Computed values

r2SCAN+rVV10 run on B3 aluminium antimonide, molybdenum on the aluminum site finished: nearest-neighbor Mo-Sb distance (charge state +1) = 2.69 Å, off-center displacement of Mo (charge state +1) = 0.12 Å, nearest-neighbor Mo-Sb distance (charge state 0) = 2.70 Å, off-center displacement of Mo (charge state 0) = 0.07 Å, nearest-neighbor Mo-Al distance (charge state -2) = 2.64 Å, off-center displacement of Mo (charge state -2) = 2.54 Å